crystal	space group	case	functional	remark	result
amorphous La2Si2O7 network	-	one Kr atom, at the minimum-energy site of one simulation cell, centre 2.25 Å from the closest atom of the guest-free glass, closest contact Kr···O = 2.88 Å	PBE0-D3(BJ) on r2SCAN+rVV10 geometries	not checked against measurements; a learned potential made the glass; bonds of the glass change	E_sol (vs. free gas, < 0 if bound) 0.69 eV
Ti2CN	I41/amd	interstitial Ge, an ordered alloy	PBEsol on r2SCAN geometries	not checked against measurements; it pushes an atom of N off its site	heat of solution of Ge from bulk germanium 8.48 eV
cubic RhAl	#221	tungsten substitutional on rhodium (WRh)	r²SCAN	not checked against measurements	W impurity formation energy, referenced to bulk W and bulk Rh 3.18 eV
tetragonal Ta4N3	#139	F at a vacancy trap on the N sublattice, lowest-energy N site, F coordinated by 5 Ta and 4 N, vacancy formation energy included, F from HF releasing H2, N referenced to the pure element	r²SCAN	not checked against measurements	heat of solution without zero-point correction 3.65 eV; solution energy E_sol including zero-point energy 3.60 eV
an extra Mg atom in amorphous Zn2SiO4	-	charge 0, mean over cells' lowest sites	HSE06 on r2SCAN geometries	not checked against measurements; a learned potential made the glass; charge or spin leaves the guest in some cells	solution energy relative to a free magnesium atom -3.42 eV
an extra Co atom in amorphous Y2Si2O7	-	charge -1, Fermi level at mid-gap, mean over cells' lowest sites	HSE06 on r2SCAN geometries	not checked against measurements; a learned potential made the glass; the glass settled further in some cells	solution energy relative to a free cobalt atom 0.42 eV
hexagonal Pd2Si	#189	interstitial platinum atom (Pt_{i})	RPBE on r2SCAN geometries	not checked against measurements; it pushes an atom of Pd off its site	heat of solution of Pt from bulk platinum 0.11 eV
an extra Ge atom in amorphous TiN	-	relaxed from the largest voids, mean over sites	PBEsol on r2SCAN geometries	not checked against measurements; a learned potential made the glass; the glass settled further at some sites	insertion energy relative to bulk Ge 0.83 eV
V2N	P-31m	interstitial Re	RPBE on r2SCAN geometries	not checked against measurements	heat of solution of Re from bulk rhenium 5.85 eV
tetragonal Ta	#136	C bound to a monovacancy, the lowest of the inequivalent Ta sites, C next to 7 Ta, host Ta displaced off the lattice sites, including the vacancy's formation, C taken from diamond	PBEsol on rescaled r2SCAN geometries	not checked against measurements	heat of solution without zero-point correction 1.95 eV
an extra Mo atom in amorphous WO3	-	charge +6, Fermi level at mid-gap, mean over cells' lowest sites	PBEsol on r2SCAN geometries	not checked against measurements; a learned potential made the glass; the glass settled further in some cells	insertion energy relative to bulk Mo -7.04 eV; solution energy relative to a free molybdenum atom -14.16 eV
amorphous As2Se3 network	-	one He atom, at the minimum-energy site of one simulation cell, centre 3.2 Å from the closest atom of the guest-free glass, closest contact He···As = 3.24 Å	PBE0-D3(BJ) on r2SCAN+rVV10 geometries	not checked against measurements; a learned potential made the glass	E_sol (vs. free gas, < 0 if bound) -0.03 eV
TaB2	P6/mmm	interstitial Re	PBEsol on r2SCAN geometries	not checked against measurements; it pushes an atom of B off its site	heat of solution of Re from bulk rhenium 8.63 eV
orthorhombic MoN	#62	interstitial phosphorus atom (P_{i}), P at its most stable position, relative to P2 gas	r2SCAN+rVV10 on rescaled r2SCAN geometries	not checked against measurements; the defect's cell may have distorted, which slightly raises its energy; the small cell strains the interstitial, raising its energy	heat of solution without zero-point correction 3.53 eV; energy of solution corrected for zero-point vibrations using r2SCAN frequencies 3.59 eV
hexagonal TaSi2	#180	beryllium substitutional on silicon (BeSi), element-rich limits at μ_i = μ_i(pure element) or where a vacancy formation energy reaches zero, other compounds neglected	PBEsol on r2SCAN geometries	not checked against measurements	dissolution energy of Be from bulk Be (Ta-rich) -0.23 eV; dissolution energy of Be from bulk Be (Si-rich) 0.65 eV
Ru interstitial in a-TeO2	-	q = +4, midgap Fermi level, mean over the most stable site in each supercell	HSE06 on r2SCAN geometries	not checked against measurements; a learned potential made the glass	solution energy relative to a free ruthenium atom -3.87 eV